Relaxed structures from a DFT study of As on Al's site near the interface of Al2O3 on cation-terminated In0.5Ga0.5As(001)

They can include metastable forms and reference structures, such as a clean host or a free molecule. Learned potentials proposed many of the starting structures, and made any amorphous part.

A periodic cell (Al57As49Ga28H2In28O98, charge +1, net moment 1 μB), relaxed in r2SCAN:
262
Lattice="11.849 0 0 0 11.7451 0 0.4268 0.5867 31.418" pbc="T T T"
In 6.531 5.641 0.013
In 0.503 0.083 0.097
Ga 9.088 3.127 0.088
O 7.923 10.616 0.15
Ga 2.686 3.308 0.259
In 11.429 6.612 0.292
In 6.15 0.049 0.476
Ga 2.935 9.133 0.863
Ga 8.997 9.279 0.876
As 4.402 4.742 1.517
As 7.663 1.809 1.662
As 10.264 4.698 1.654
As 7.549 7.467 1.747
As 1.709 1.662 1.84
As 1.562 7.45 1.841
As 10.578 10.774 1.907
As 4.438 10.608 2.008
In 0.062 3.212 3.121
In 5.941 3.267 3.081
Ga 9.042 0.367 3.231
Ga 3.122 6.07 3.2
Ga 8.899 6.064 3.242
In 6.02 8.954 3.295
In 0.11 9.103 3.335
Ga 3.031 0.334 3.404
As 1.708 4.621 4.637
As 7.66 10.534 4.626
As 4.486 1.79 4.719
As 10.33 1.836 4.72
As 7.54 4.623 4.696
As 4.354 7.581 4.737
As 10.315 7.559 4.677
As 1.711 10.539 4.804
In 6.06 0.237 6.134
In 0.115 6.114 6.118
Ga 8.98 9.064 6.132
In 11.909 0.303 6.167
Ga 3.059 3.204 6.159
Ga 8.941 3.223 6.187
In 5.997 6.128 6.175
Ga 3.052 9.07 6.235
As 1.691 1.746 7.632
As 7.613 1.72 7.645
As 4.402 4.662 7.643
As 10.343 4.677 7.62
As 1.671 7.587 7.645
As 7.604 7.62 7.62
As 4.444 10.549 7.64
As 10.326 10.536 7.612
Ga 8.979 0.249 9.095
Ga 3.055 0.267 9.083
In 6.01 3.197 9.101
In 11.926 3.199 9.102
Ga 3.044 6.124 9.091
Ga 8.985 6.151 9.069
In 6.011 9.07 9.116
In 11.91 9.067 9.088
As 7.625 4.688 10.547
As 1.663 10.545 10.538
As 4.409 1.734 10.565
As 10.345 1.708 10.575
As 1.664 4.695 10.563
As 4.418 7.565 10.566
As 10.341 7.582 10.576
As 7.619 10.532 10.574
In 6.052 0.302 12.02
Ga 3.028 3.219 11.985
Ga 8.989 3.219 12.003
Ga 3.004 9.033 11.956
Ga 8.964 9.036 12.02
In 11.936 0.242 12.063
In 6.047 6.137 12.059
In 11.941 6.139 12.08
As 4.396 10.499 13.342
As 1.654 1.809 13.475
As 7.636 1.8 13.495
As 4.413 4.649 13.473
As 10.364 4.628 13.54
As 10.309 10.48 13.495
As 1.666 7.645 13.551
As 7.652 7.583 13.567
Ga 3.064 11.997 14.725
Ga 3.053 6.111 14.912
In 5.998 9.151 14.875
Ga 8.989 12.019 14.899
In 5.97 3.194 14.986
Ga 9.015 6.056 15.033
In 11.928 3.196 15.097
In 11.801 8.994 15.056
As 1.598 10.704 16.205
As 4.484 1.474 16.304
As 7.454 10.756 16.326
As 4.488 7.583 16.353
As 10.365 1.571 16.506
As 7.651 4.539 16.508
As 1.774 4.698 16.469
As 10.362 7.432 16.672
Ga 2.883 9.055 17.397
Ga 8.761 9.107 17.518
Ga 3.056 2.893 17.609
In 6.429 6.482 17.704
In 0.438 0.489 18.025
Ga 8.878 2.825 17.998
In 0.457 6.175 18.242
O 1.545 7.96 18.15
In 6.037 0.451 18.258
O 7.387 8.16 18.487
O 1.609 2.148 18.587
O 7.83 1.52 18.927
O 4.329 3.265 18.948
H 9.635 3.713 19.023
O 2.793 10.006 19.081
O 8.793 10.214 19.122
O 3.506 6.029 19.451
O 4.269 0.711 19.602
Al 1.355 8.933 19.587
O 5.712 10.326 19.601
O 6.21 5.582 19.719
Al 7.234 9.45 19.726
O 0.77 4.68 19.762
Al 4.593 4.756 19.76
O 11.52 9.37 19.81
O 11.703 11.805 19.975
Al 1.167 3 20.064
Al 10.242 10.699 20.124
Al 4.016 10.794 20.118
O 11.863 7.031 20.483
Al 4.347 2.213 20.596
Al 8.029 1.494 20.741
O 11.486 2.558 20.818
O 6.265 2.191 20.906
Al 3.187 6.817 20.922
O 2.338 8.308 20.938
O 9.613 0.564 21.116
O 2.617 2.972 21.095
Al 0.508 5.57 21.248
As 6.374 6.728 21.178
Al 11.053 8.399 21.335
O 7.265 8.602 21.294
O 4.775 4.05 21.4
O 8.556 3.146 21.504
O 9.7 9.663 21.474
Al 11.468 0.901 21.632
O 4.774 7.043 21.727
O 3.219 10.617 21.79
Al 10.311 3.332 21.939
Al 6.709 3.666 21.891
O 2.219 5.698 21.949
O 7.384 11.948 21.924
O 4.313 1.195 22.196
O 10.979 4.966 22.215
O 1.291 0.967 22.387
Al 3.095 4.125 22.44
O 6.893 5.485 22.369
O 9.925 7.452 22.447
Al 8.591 8.682 22.55
O 0.401 9.083 22.517
Al 2.214 9.236 22.452
Al 6.001 1.081 22.615
Al 9.044 11.543 22.802
Al 2.884 12.084 22.843
O 10.923 11.508 23.045
O 11.049 2.38 23.251
O 6.502 2.728 23.371
Al 10.271 6.079 23.477
O 1.641 3.791 23.621
O 2.936 8.076 23.631
O 4.171 4.816 23.747
O 8.635 10.051 23.733
Al 1.078 2.09 23.796
O 7.676 7.765 23.831
Al 11.852 10.261 23.806
O 8.873 1.23 23.925
O 1.86 10.357 24.046
Al 7.188 6.123 24.121
Al 3.742 6.549 24.111
O 8.916 5.252 24.224
O 6.207 0.48 24.38
O 2.816 1.28 24.378
O 11.753 6.373 24.44
Al 7.365 1.802 24.59
O 5.357 6.938 24.672
Al 1.138 5.098 24.775
Al 10.343 1.715 24.896
Al 2.436 9.017 25.09
Al 8.225 8.994 25.126
O 12.12 1.483 25.238
Al 5.091 4.446 25.23
O 6.795 4.801 25.228
O 11.073 9.581 25.228
O 2.566 5.963 25.334
O 6.417 9.59 25.401
O 9.513 7.606 25.573
Al 8.556 4.18 25.689
Al 11.428 7.794 25.715
O 10.261 3.401 25.775
Al 3.701 1.385 25.909
Al 5.453 8.227 25.909
Al 6.128 11.258 25.866
O 7.853 2.556 26.047
O 4.677 2.909 25.983
O 1.283 8.325 26.199
O 3.76 8.751 26.193
O 9.771 0.526 26.262
O 1.046 4.274 26.342
O 4.597 11.748 26.555
O 8.63 9.733 26.721
Al 10.32 10.534 26.701
Al 0.758 1.061 26.846
O 4.549 5.293 26.825
O 6.62 7.463 27.047
Al 11.411 3.666 27.124
Al 2.627 5.077 27.065
O 11.173 6.568 27.056
Al 9.406 6.671 27.065
O 12.12 11.184 27.063
O 2.418 1.461 27.151
O 8.723 5.073 27.239
O 6.975 12.083 27.217
Al 8.49 1.31 27.374
Al 2.621 8.079 27.586
Al 4.879 3.627 27.756
O 11.559 2.063 27.879
O 1.935 6.443 28.003
Al 7.663 8.85 28.048
Al 5.63 6.312 28.075
O 3.136 3.789 28.224
O 10.852 9.448 28.205
O 6.272 4.608 28.45
O 4.202 7.524 28.351
O 6.06 9.685 28.409
Al 5.449 12.078 28.382
O 4.937 2.064 28.498
O 8.779 2.694 28.517
Al 12.121 6.204 28.472
O 8.888 7.478 28.476
Al 0.401 10.398 28.612
Al 8.019 4.24 28.714
O 11.758 4.493 28.713
O 1.995 9.506 28.671
Al 3.105 1.92 28.792
O 9.276 12.073 28.828
O 3.738 11.874 29.165
Al 10.639 1.362 29.262
Al 5.209 8.531 29.407
Al 10.016 8.487 29.472
O 8.458 9.52 29.526
O 6.211 7.091 29.708
O 11.449 7.194 29.691
O 11.802 11.738 29.731
Al 3.047 10.442 29.77
Al 8.128 11.18 29.814
O 6.547 11.994 29.847
O 1.726 2.112 29.923
Al 0.651 3.525 30.048
O 8.329 4.758 30.427
O 10.905 2.657 30.573
O 4.192 9.328 30.572
H 4.134 3.229 30.696
O 1.514 4.641 31.077
O 10.474 8.823 31.19
O 2.158 10.739 31.252

A periodic cell (Al57As49Ga28H2In28O98, charge +1, net moment 1 μB), relaxed in r2SCAN:
262
Lattice="11.849 0 0 0 11.7451 0 0.4268 0.5867 31.418" pbc="T T T"
In 0.477 0.137 0.047
In 6.539 5.643 -0.003
Ga 9.101 3.153 0.083
O 7.909 10.649 0.128
Ga 2.667 3.323 0.237
In 11.453 6.618 0.272
In 6.143 0.08 0.454
Ga 8.985 9.304 0.832
Ga 2.92 9.179 0.851
As 4.402 4.747 1.512
As 7.668 1.822 1.66
As 10.273 4.72 1.655
As 7.555 7.477 1.731
As 1.703 1.669 1.828
As 1.571 7.471 1.833
As 10.57 10.79 1.885
As 4.444 10.628 2.006
In 0.059 3.215 3.111
In 5.939 3.271 3.072
Ga 9.037 0.366 3.222
Ga 3.126 6.077 3.189
Ga 8.899 6.076 3.234
In 6.018 8.953 3.276
In 0.095 9.114 3.31
Ga 3.024 0.338 3.394
As 1.716 4.612 4.628
As 7.664 10.519 4.621
As 4.488 1.784 4.714
As 10.337 1.824 4.716
As 7.55 4.615 4.69
As 4.367 7.573 4.736
As 10.322 7.557 4.671
As 1.714 10.523 4.794
In 6.056 0.218 6.128
In 0.114 6.096 6.11
Ga 8.98 9.047 6.136
In 11.91 0.283 6.165
Ga 3.059 3.189 6.162
Ga 8.942 3.204 6.19
In 6 6.108 6.179
Ga 3.05 9.05 6.236
As 1.704 1.709 7.632
As 7.623 1.681 7.641
As 4.417 4.627 7.645
As 10.358 4.646 7.617
As 1.683 7.545 7.641
As 7.621 7.582 7.624
As 4.453 10.518 7.637
As 10.339 10.503 7.614
Ga 3.062 0.225 9.102
Ga 8.982 0.206 9.108
In 6.01 3.144 9.114
In 11.929 3.156 9.111
Ga 3.052 6.082 9.107
Ga 8.998 6.107 9.089
In 6.012 9.027 9.123
In 11.912 9.015 9.097
As 7.642 4.623 10.543
As 1.682 10.476 10.537
As 4.431 1.665 10.585
As 10.359 1.651 10.577
As 1.685 4.629 10.568
As 4.431 7.513 10.571
As 10.365 7.519 10.594
As 7.631 10.472 10.577
Ga 8.992 3.148 12.024
Ga 3.043 3.151 12.016
Ga 3.016 8.974 11.99
Ga 8.965 8.969 12.043
In 6.064 6.072 12.065
In 11.974 6.07 12.113
In 11.939 11.906 12.07
In 6.058 11.958 12.067
As 4.431 10.385 13.393
As 1.684 1.692 13.471
As 7.651 1.715 13.515
As 10.382 4.549 13.533
As 4.442 4.583 13.475
As 10.316 10.405 13.503
As 7.65 7.517 13.573
As 1.702 7.574 13.58
Ga 3.082 11.883 14.772
Ga 8.988 11.92 14.948
In 5.977 3.116 15.014
Ga 9.009 5.976 15.022
Ga 3.155 6.083 14.96
In 5.972 8.996 14.993
In 11.897 3.035 15.073
In 11.816 8.935 15.079
As 4.499 1.387 16.325
As 1.807 4.551 16.33
As 1.647 10.568 16.256
As 7.427 10.669 16.364
As 10.397 1.424 16.533
As 7.688 4.464 16.475
As 4.577 7.404 16.546
As 10.325 7.378 16.653
Ga 2.883 8.886 17.519
Ga 3.016 2.79 17.591
Ga 8.717 9.036 17.612
Ga 8.893 2.758 17.964
In 0.435 5.998 17.994
In 6.571 6.216 18.049
In 0.501 0.34 18.099
O 1.518 7.766 18.198
In 6.022 0.396 18.356
O 1.536 2.121 18.552
O 7.416 8.05 18.614
O 7.843 1.469 18.897
H 9.706 3.663 18.926
O 4.184 3.201 18.959
O 2.71 9.88 19.113
O 8.71 10.182 19.18
O 3.874 6.113 19.54
O 4.195 0.632 19.593
Al 4.721 4.636 19.747
O 0.754 4.731 19.684
O 6.466 4.847 19.709
Al 1.172 8.631 19.687
O 5.669 10.247 19.652
Al 7.194 9.371 19.835
O 11.398 9.354 19.782
Al 1.134 3.023 20.021
O 11.68 11.782 20.021
Al 3.934 10.71 20.121
Al 10.179 10.718 20.151
Al 4.253 2.162 20.589
O 11.95 7.168 20.564
Al 8.013 1.512 20.721
O 6.213 2.155 20.82
O 11.461 2.579 20.767
Al 3.255 6.799 20.979
O 2.371 8.27 20.974
O 9.59 0.582 21.106
O 2.541 2.949 21.089
Al 0.52 5.62 21.19
As 6.168 6.894 21.21
O 8.561 3.183 21.377
O 4.704 4 21.409
O 7.191 8.504 21.426
Al 10.986 8.464 21.392
O 9.622 9.703 21.519
Al 11.44 0.938 21.646
Al 6.697 3.808 21.611
O 3.19 10.619 21.8
Al 10.291 3.374 21.872
O 2.211 5.66 21.874
O 7.363 11.981 21.92
O 10.974 5.016 22.137
O 4.618 7.074 22.115
O 4.275 1.201 22.189
O 6.893 5.669 22.321
O 1.262 0.971 22.402
Al 3.098 4.112 22.428
Al 2.193 9.25 22.449
Al 5.988 1.196 22.544
O 9.901 7.493 22.479
O 0.379 9.184 22.497
Al 8.55 8.709 22.63
Al 9.002 11.587 22.815
Al 2.855 12.082 22.867
O 10.877 11.566 23.071
O 11.036 2.43 23.199
O 6.561 2.852 23.194
Al 10.299 6.092 23.449
O 1.637 3.833 23.61
O 4.171 4.844 23.72
O 2.866 8.14 23.675
Al 1.079 2.14 23.774
O 8.601 10.109 23.778
Al 11.854 10.347 23.814
O 8.853 1.309 23.896
O 7.668 7.818 23.932
Al 3.815 6.632 23.951
Al 7.207 6.152 24.083
O 1.853 10.438 24.061
O 8.934 5.292 24.198
O 6.178 0.636 24.35
O 2.806 1.349 24.366
O 11.768 6.416 24.418
Al 7.343 1.964 24.492
Al 1.192 5.168 24.749
O 5.35 6.952 24.742
Al 10.334 1.764 24.852
Al 2.424 9.085 25.11
O 12.109 1.543 25.213
Al 5.075 4.595 25.224
O 6.808 4.849 25.214
Al 8.21 9.055 25.178
O 11.08 9.637 25.225
O 2.633 6.015 25.291
O 6.396 9.677 25.426
O 9.531 7.674 25.606
O 10.267 3.452 25.75
Al 8.566 4.236 25.669
Al 11.43 7.843 25.708
Al 6.119 11.372 25.811
Al 3.706 1.487 25.881
Al 5.444 8.289 25.921
O 7.851 2.611 26.01
O 4.668 3.023 25.968
O 9.773 0.572 26.227
O 1.276 8.381 26.219
O 3.757 8.843 26.217
O 1.067 4.351 26.323
O 4.597 11.847 26.535
Al 10.324 10.585 26.695
Al 0.758 1.123 26.818
O 8.634 9.789 26.76
O 4.57 5.376 26.866
Al 2.653 5.151 27.032
O 11.188 6.598 27.044
O 2.417 1.533 27.13
Al 11.43 3.731 27.084
Al 9.424 6.713 27.071
O 6.626 7.548 27.079
O 12.118 11.248 27.055
O 8.741 5.112 27.232
O 6.966 12.141 27.2
Al 8.485 1.347 27.313
Al 2.631 8.146 27.586
Al 4.889 3.699 27.74
O 11.57 2.131 27.857
O 1.961 6.502 27.995
Al 5.642 6.373 28.085
Al 7.677 8.887 28.074
O 3.139 3.855 28.214
O 10.87 9.492 28.205
Al 12.148 6.249 28.447
O 4.214 7.602 28.366
Al 5.449 12.152 28.352
O 4.94 2.135 28.485
O 8.842 2.719 28.495
O 6.301 4.656 28.453
O 8.906 7.505 28.494
O 6.105 9.75 28.484
Al 0.402 10.467 28.603
Al 8.046 4.264 28.692
O 11.769 4.543 28.694
O 1.995 9.575 28.676
Al 3.109 1.99 28.761
O 9.259 12.095 28.782
Al 10.575 1.455 29.202
O 3.745 11.939 29.152
Al 5.22 8.588 29.429
Al 10.045 8.522 29.467
O 8.493 9.549 29.553
O 6.205 7.131 29.734
O 11.48 7.229 29.681
O 11.768 11.816 29.709
Al 3.055 10.508 29.761
Al 8.111 11.212 29.777
O 6.552 12.076 29.831
O 1.742 2.171 29.92
Al 0.649 3.57 30.016
O 8.341 4.768 30.422
O 10.901 2.707 30.56
O 4.189 9.389 30.582
H 4.145 3.271 30.694
O 1.495 4.673 31.085
O 10.494 8.833 31.198
O 2.156 10.801 31.247

A periodic cell (Al57As49Ga28H2In28O98, charge +2), relaxed in r2SCAN:
262
Lattice="11.849 0 0 0 11.7451 0 0.4268 0.5867 31.418" pbc="T T T"
In 0.49 0.104 0.031
Ga 9.111 3.127 0.077
O 7.907 10.602 0.129
Ga 2.662 3.308 0.221
In 11.469 6.586 0.256
In 6.154 0.051 0.447
Ga 2.936 9.15 0.839
Ga 9.001 9.271 0.823
As 4.402 4.741 1.503
As 7.671 1.802 1.653
As 10.276 4.707 1.65
As 7.56 7.455 1.723
As 1.707 1.651 1.817
As 1.576 7.453 1.829
As 10.572 10.778 1.873
As 4.443 10.618 2
In 0.067 3.208 3.096
In 5.944 3.266 3.057
Ga 9.043 0.358 3.216
Ga 3.134 6.071 3.186
Ga 8.907 6.07 3.23
In 6.029 8.947 3.258
In 0.105 9.107 3.295
Ga 3.029 0.336 3.39
As 1.711 4.617 4.62
As 7.658 10.526 4.612
As 4.484 1.798 4.705
As 10.334 1.836 4.705
As 7.547 4.618 4.681
As 4.365 7.588 4.723
As 10.318 7.572 4.662
As 1.711 10.528 4.786
In 6.06 0.237 6.121
In 0.116 6.114 6.103
Ga 8.981 9.067 6.136
In 11.912 0.302 6.153
Ga 3.059 3.207 6.163
Ga 8.944 3.223 6.187
In 6.003 6.128 6.165
Ga 3.055 9.068 6.235
As 1.694 1.738 7.623
As 7.615 1.712 7.635
As 4.406 4.669 7.634
As 10.348 4.684 7.611
As 1.673 7.578 7.633
As 7.608 7.613 7.613
As 10.33 10.543 7.606
As 4.445 10.555 7.63
Ga 8.982 0.25 9.114
Ga 3.056 0.267 9.105
In 6.013 3.195 9.106
In 11.931 3.2 9.104
Ga 3.046 6.124 9.111
Ga 8.988 6.15 9.091
In 6.013 9.07 9.121
In 11.912 9.064 9.091
As 7.623 4.683 10.546
As 1.662 10.538 10.538
As 4.414 1.736 10.568
As 10.349 1.718 10.572
As 1.665 4.689 10.565
As 4.418 7.573 10.564
As 10.351 7.582 10.578
As 7.62 10.527 10.574
Ga 3.034 3.219 12.02
Ga 8.991 3.222 12.032
Ga 3 9.031 11.991
In 11.936 0.244 12.082
In 6.053 0.297 12.051
In 6.047 6.139 12.08
In 11.948 6.136 12.112
Ga 8.967 9.035 12.05
As 4.403 10.487 13.356
As 1.653 1.806 13.482
As 7.636 1.801 13.502
As 10.362 4.633 13.549
As 4.414 4.657 13.484
As 10.316 10.481 13.5
As 1.674 7.639 13.569
As 7.653 7.58 13.569
Ga 3.071 11.991 14.757
In 5.997 9.135 14.927
Ga 8.983 12.014 14.935
In 5.985 3.215 15.024
Ga 3.069 6.114 14.974
In 11.921 3.192 15.131
Ga 9.008 6.058 15.076
In 11.803 8.997 15.092
As 1.612 10.691 16.217
As 4.487 1.489 16.3
As 7.434 10.77 16.336
As 4.534 7.546 16.41
As 10.37 1.556 16.516
As 7.653 4.563 16.535
As 1.745 4.711 16.48
As 10.336 7.461 16.682
Ga 2.905 9.024 17.414
Ga 3.021 2.884 17.617
Ga 8.731 9.131 17.592
In 6.458 6.456 17.885
Ga 8.88 2.822 18.02
In 0.442 0.45 18.063
O 1.537 7.953 18.133
In 6.012 0.49 18.331
In 0.405 6.201 18.282
O 1.56 2.153 18.555
O 7.385 8.192 18.559
O 7.835 1.524 18.928
O 4.275 3.242 18.932
H 9.665 3.727 19.003
O 2.796 9.992 19.068
O 8.805 10.258 19.137
O 3.537 6.041 19.477
O 4.204 0.719 19.582
Al 1.353 8.93 19.58
O 5.705 10.387 19.555
O 0.733 4.673 19.731
O 6.211 5.397 19.731
Al 4.577 4.714 19.762
O 11.521 9.372 19.781
Al 7.235 9.51 19.823
O 11.719 11.815 20.005
Al 1.13 2.991 20.054
Al 4.002 10.8 20.116
Al 10.254 10.719 20.15
O 11.828 7.018 20.453
Al 4.304 2.196 20.618
Al 8.024 1.496 20.763
O 11.455 2.569 20.811
O 6.239 2.167 20.882
O 2.32 8.285 20.923
Al 3.1 6.757 20.958
O 9.618 0.579 21.131
O 2.569 2.938 21.081
Al 0.438 5.543 21.233
As 6.206 6.73 21.242
Al 11.049 8.412 21.339
O 4.716 3.982 21.395
O 7.275 8.869 21.395
O 8.532 3.147 21.488
O 9.775 9.711 21.517
Al 11.453 0.931 21.682
O 3.208 10.6 21.766
Al 10.275 3.332 21.943
Al 6.671 3.671 21.864
O 2.118 5.636 21.942
O 7.388 11.963 21.937
O 4.548 6.806 21.994
O 4.297 1.153 22.194
O 10.927 4.966 22.209
O 1.289 0.955 22.403
Al 3.064 4.08 22.442
O 6.849 5.465 22.375
O 9.918 7.473 22.436
Al 2.217 9.225 22.438
Al 8.571 8.729 22.543
O 0.414 9.088 22.509
Al 5.989 1.073 22.617
Al 9.041 11.541 22.82
Al 2.868 12.04 22.869
O 10.921 11.533 23.095
O 11.044 2.361 23.227
O 6.493 2.718 23.347
Al 10.258 6.106 23.477
O 1.629 3.772 23.621
O 2.938 8.091 23.618
O 4.168 4.735 23.733
Al 1.094 2.082 23.806
O 7.689 7.756 23.843
O 8.658 10.065 23.773
Al 11.861 10.265 23.802
O 8.859 1.246 23.931
Al 3.825 6.538 23.907
O 1.882 10.372 24.034
Al 7.201 6.104 24.1
O 8.923 5.246 24.218
O 6.192 0.486 24.39
O 2.821 1.279 24.384
O 11.765 6.386 24.414
Al 7.346 1.817 24.59
Al 1.182 5.132 24.733
O 5.377 6.884 24.668
Al 10.347 1.701 24.877
Al 2.46 9.004 25.073
Al 8.233 8.981 25.124
O 12.122 1.502 25.244
Al 5.088 4.479 25.22
O 6.809 4.785 25.23
O 11.095 9.576 25.227
O 2.634 5.973 25.256
O 6.418 9.578 25.41
O 9.534 7.598 25.562
Al 8.56 4.172 25.674
Al 11.45 7.793 25.694
O 10.262 3.39 25.757
Al 3.713 1.402 25.904
Al 5.46 8.194 25.878
Al 6.123 11.247 25.862
O 4.687 2.929 25.99
O 7.85 2.548 26.066
O 1.303 8.329 26.19
O 3.783 8.76 26.19
O 9.781 0.516 26.253
O 1.066 4.315 26.311
O 4.604 11.764 26.572
O 8.643 9.714 26.729
Al 10.33 10.522 26.686
Al 0.763 1.068 26.843
O 4.572 5.31 26.84
Al 2.656 5.1 27.013
O 11.193 6.57 27.037
Al 9.428 6.659 27.047
O 2.424 1.471 27.148
Al 11.436 3.68 27.077
O 6.625 7.465 27.055
O 12.125 11.192 27.054
O 8.754 5.053 27.234
O 6.974 12.072 27.217
Al 8.493 1.284 27.346
Al 2.642 8.094 27.566
Al 4.893 3.641 27.745
O 11.58 2.089 27.874
O 1.965 6.453 27.975
Al 7.681 8.827 28.046
Al 5.641 6.313 28.073
O 3.141 3.806 28.207
O 10.868 9.448 28.206
Al 12.154 6.208 28.435
O 4.214 7.54 28.362
Al 5.444 12.1 28.365
O 4.945 2.086 28.51
O 8.868 2.665 28.531
O 6.305 4.6 28.45
O 8.91 7.454 28.471
O 6.106 9.69 28.455
Al 0.4 10.42 28.604
Al 8.055 4.215 28.691
O 11.77 4.504 28.684
O 1.997 9.522 28.666
Al 3.113 1.945 28.771
O 9.257 12.043 28.805
Al 10.559 1.429 29.209
O 3.741 11.896 29.171
Al 5.222 8.536 29.412
Al 10.041 8.471 29.455
O 8.483 9.487 29.544
O 6.213 7.084 29.718
O 11.481 7.183 29.673
O 11.772 11.781 29.705
Al 3.052 10.454 29.753
Al 8.105 11.148 29.777
O 6.544 12.009 29.837
O 1.755 2.145 29.936
Al 0.649 3.539 30.008
O 8.346 4.735 30.421
O 10.91 2.677 30.571
O 4.198 9.344 30.573
H 4.16 3.278 30.69
O 1.487 4.653 31.079
O 10.5 8.796 31.188
O 2.154 10.753 31.241
In 6.978 6.201 31.399
